Simulation summary

Q: What does r2SCAN+rVV10 give for the (001) Eu3Bi2S4F4 surface in #139 (BiS termination above S)?
A: The Eu magnetic moment (topmost sites, within atomic spheres) is 6.64 μ_B.

Q: What does r2SCAN give for the (01-1) BaCuP2O7 surface in #2 (O termination above O, Ba and CuPO2)?
A: The Cu magnetic moment (topmost sites, within atomic spheres) is 0.68 μ_B.

Task: estimate the r2SCAN+U result for the (10-1) NiP4O11 surface in #14 (half a layer of O termination above half a layer of O, PO, P, PO, half a layer of O, 2 O, half a layer of O, 2 O, O, P, Ni, Ni, P, O, 2 O, 2 O, 2 O, 2 O, PO, P, PO, PO, P, PO, 2 O, 2 O, 2 O and 2 O).
Answer: Ni magnetic moment (topmost sites, within atomic spheres) 1.71 μ_B

Task: estimate the r2SCAN+U result for the (11-2) SrCoF5 surface in #15 (F termination above F, F and Sr).
Answer: Co magnetic moment (topmost sites, within atomic spheres) 3.08 μ_B

Q: What does r2SCAN+rVV10 give for the (001) V2P4S13 surface in #2 (S termination above S)?
A: The V magnetic moment (topmost sites, within atomic spheres) is 1.63 μ_B.

Task: estimate the r2SCAN+U result for the (0001) BaCo2(AsO4)2 surface in #148 (half a layer of Ba termination above O).
Answer: Co magnetic moment (topmost sites, within atomic spheres) 2.60 μ_B

Q: What does r2SCAN+U+rVV10 give for the (11-20) CsMnI3 surface in #194 (half a layer of CsMnI termination above 2 I)?
A: The Mn magnetic moment (topmost sites, within atomic spheres) is 4.46 μ_B.

Task: estimate the r2SCAN result for the (110) Ce3Ga surface in #221 (half a layer of Ce termination above CeGa).
Answer: Ce magnetic moment (topmost sites, within atomic spheres) 0.85 μ_B

Q: What does r2SCAN give for the (100) B2 VRu surface in #221 (half a layer of Ru termination above V)?
A: The V magnetic moment (topmost sites, within atomic spheres) is 1.14 μ_B.

Q: What does r2SCAN give for the (110) spinel-type Fe2AlO4 surface (half a layer of FeO2 termination above FeAlO2)?
A: The Fe magnetic moment (topmost sites, within atomic spheres) is 3.33 μ_B.

Task: estimate the r2SCAN result for the (001) surface of UPd2Ge2 in I4/mmm (ending in half a plane of U over Ge).
Answer: U magnetic moment (topmost sites, within atomic spheres) 2.62 μ_B

Task: estimate the r2SCAN+U result for the (001) tetragonal spinel ZnMn2O4 surface (half a layer of Zn termination above Mn2O4).
Answer: Mn magnetic moment (topmost sites, within atomic spheres) 3.23 μ_B